Computed values

| Formula | System | Theory | Remark | Result |
|---|---|---|---|---|
| thermal ALD of Rh on Rh(111) from RhH(CO)4, then H2 | doses: 10 Pa for 2 s then 100 Pa for 10 s, with 5 s purges | a mean-field microkinetic model on r2SCAN+rVV10//rev-vdW-DF2 (worse than guessing on published processes) | this model missed its lab check; the model has no sink for the precursor's carbon, so any that stays limits growth; the slab's lower magnetic state isn't used; unlimited, CVD-like growth from an endless supply of gas | net Rh growth per cycle at 300 °C 73000 atoms/nm²; net Rh growth per cycle at 400 °C 140000 atoms/nm² |
| thermal ALD of RhSi on Si-terminated MnP-type RhSi(011) (axes b < a < c) from [RhCl(PF3)2]2, then SiH3CH3 | doses: 10 Pa for 2 s then 100 Pa for 10 s, with 5 s purges | a mean-field microkinetic model on rev-vdW-DF2 (worse than guessing on published processes) | this model missed its lab check; growth from the precursor alone may be false; some by-products' volatility is assumed; saturation is unsure, as dense layers rebuild the surface; no growth of RhSi, with solid C favoured; that may be false, as this functional puts deposition too far uphill | net Rh growth per cycle at 100 °C 0.00 atoms/nm²; net Si growth per cycle at 100 °C 0.00 atoms/nm²; net Rh growth per cycle at 200 °C 0.043 atoms/nm²; net Si growth per cycle at 200 °C 0.057 atoms/nm² |